r2SCAN+rVV10 run on C14H13BrCl2N2O2PtS in P-1, #2 finished: E_f = -0.17 eV/atom
DFT (r2SCAN) run on Sr2YPt4Ga3 in P-4m2 finished: E_f = -0.97 eV/atom
DFT (r2SCAN) run on Zr3Nb2Ir3 in P6_3/mcm, #193 finished: E_f = -0.76 eV/atom
DFT (r2SCAN) run on Sc3Se3S in I4132 finished: E_f = -2.00 eV/atom
DFT (r2SCAN) run on Ag3RuO3F3 in R3, #146 finished: E_f = -1.04 eV/atom
DFT (r2SCAN) run on disodium selenite (Na2SeO3) in P2_1/c, #14 finished: E_f = -1.57 eV/atom; vs observed: formation enthalpy -958.6 kJ/mol (298 K)
r2SCAN+rVV10 run on chromium(VI) fluoride (CrF6) in R-3, #148 finished: E_f = -2.17 eV/atom
DFT (r2SCAN) run on ZrNiRhAu in Pmmm, #47 finished: E_f = -0.60 eV/atom
DFT (r2SCAN) run on Ti4BiN in Cmcm, #63 finished: E_f = -0.76 eV/atom
DFT (r2SCAN) run on Ti2AuAl in P4/mmm, #123 finished: E_f = -0.52 eV/atom
DFT (r2SCAN) run on LaYSc in P4/nmm, #129 finished: E_f = 0.05 eV/atom
DFT (r2SCAN) run on PtZn2 in Cmcm, #63 finished: E_f = -0.51 eV/atom
DFT (r2SCAN) run on TiNb3Ga2C2 in P3m1, #156 finished: E_f = -0.68 eV/atom
DFT (r2SCAN) run on Tl2Hg(SeO3)2 in R-3m, #166 finished: E_f = -0.81 eV/atom
DFT (r2SCAN) run on CaLaSn2 in Amm2 finished: E_f = -0.82 eV/atom
DFT (r2SCAN) run on LaCo2Zn5 in Immm, #71 finished: E_f = -0.10 eV/atom
DFT (r2SCAN) run on Zr3Ru4Zn in P4/mmm, #123 finished: E_f = -0.56 eV/atom
DFT (r2SCAN) run on Cu2Ag7 in I4/mmm, #139 finished: E_f = 0.06 eV/atom
DFT (r2SCAN) run on Rh5Ga2Sb in Pbam, #55 finished: E_f = -0.48 eV/atom
DFT (r2SCAN) run on FeCm4OS6 in P6_3mc, #186 finished: E_f = -2.15 eV/atom
r2SCAN+rVV10 run on C4H10CdN6OS2 in P2/c, #13 finished: E_f = -0.24 eV/atom
DFT (r2SCAN) run on Li2LaPuF8 in I-4 finished: E_f = -3.91 eV/atom
DFT (r2SCAN) run on Cu3Ag in P2_1/m, #11 finished: E_f = 0.09 eV/atom
DFT (r2SCAN) run on Y5Ir2Sn in I4/mcm finished: E_f = -0.82 eV/atom
DFT (r2SCAN) run on Sr2Pd3AgSn4 in P-4m2, #115 finished: E_f = -0.65 eV/atom
DFT (r2SCAN) run on HfTiSi2 in Pmn2_1, #31 finished: E_f = -0.82 eV/atom
DFT (r2SCAN) run on WFe2 in Fd-3m finished: E_f = 0.14 eV/atom
DFT (r2SCAN) run on Mg2Al3Sn in R-3m, #166 finished: E_f = 0.07 eV/atom
DFT (r2SCAN) run on Fe4PdPt in F-43m finished: E_f = -0.10 eV/atom
DFT (r2SCAN) run on K3DyY2O6 in C2/m, #12 finished: E_f = -3.02 eV/atom
DFT (r2SCAN) run on ScMn6Sn4Ge2 in Amm2, #38 finished: E_f = -0.17 eV/atom
DFT (r2SCAN) run on Dy5Si3B in P63/mcm finished: E_f = -0.62 eV/atom